Calculated properties

At the LC-ωPBE-D3(BJ)/SMD//B3LYP-D4 level, the reaction Ga(OH)₂(H₂O)-OGa(OH)₂(H₂O) + HO₂⁻ (aq, Ga-O cleavage, anion O-O bond kept, Ga₂O₃ cluster model) (explicit solvation by 3 further H2O, 1 mol dm⁻³ etchant, mechanism in which the metal first coordinates the new ligand) (remark: this method missed its lab check; the metal has fewer neighbors than in many solids, so may react far more easily than its film; the metal may hold too few waters; ωB97M-V's barriers on metals are below measured ones; forms with a further bridge, which can be much lower, were left out) shows a largest free energy barrier at 25 °C measured from the reactants or any preceding minimum of 40.5 kJ/mol and a common logarithm of the transition-state theory (TST) rate per bond per second in 1 molar etchant at 25 °C of 5.7.

According to PBE0-D3(BJ)/SMD//B3LYP-D4, the aqueous cleavage of the W-O bond of WO2(OH)-OWO2OH (a cluster model of WO3) by F⁻ (2 further explicit waters, etchant at 1 mol/L, a path on which the metal first binds the new group) (remark: this method missed its lab check; the metal has fewer neighbors than in many solids, so may react far more easily than its film; the metal may hold too few waters; ωB97M-V's barriers on metals are below measured ones; forms with a further bridge, which can be much lower, were left out) has a largest free energy barrier at 25 °C measured from the reactants or any preceding minimum of 33.3 kJ/mol and a common logarithm of the transition-state theory (TST) rate per bond per second in 1 molar etchant at 25 °C of 7.0.

According to PBE0-D3(BJ)/SMD//B3LYP-D4, the aqueous cleavage of the Si-N bond of Si(OH)3-NHSi(OH)3 (a cluster model of silicon nitride) by two HF (3 further explicit waters, etchant at 1 mol/L, its parts already together, associative path) (remark: this method missed its lab check; ωB97M-V's Si-N barriers are far below those from measured etch rates) has a largest free energy barrier at 25 °C measured from the reactants or any preceding minimum of 37.1 kJ/mol and a log10 of the Eyring rate constant per bond (s⁻¹) at 25 °C and 1 M preassociated etchant of 6.3.

At the r2SCAN-D4/SMD//B3LYP-D4 level, the aqueous cleavage of the Si-O bond of Si(CH₃)₂-O in the ring Si(CH₃)₂O(SiH₂O) (a cluster model of a low-k organosilicate) by HF₂⁻ (3 extra explicit H2O, [etchant] = 1 M, associative pathway) (remark: this method missed its lab check) shows a largest free energy barrier at 25 °C measured from the reactants or any preceding minimum of 30.0 kJ/mol and a common logarithm of the transition-state theory (TST) rate per bond per second in 1 molar etchant at 25 °C of 7.5.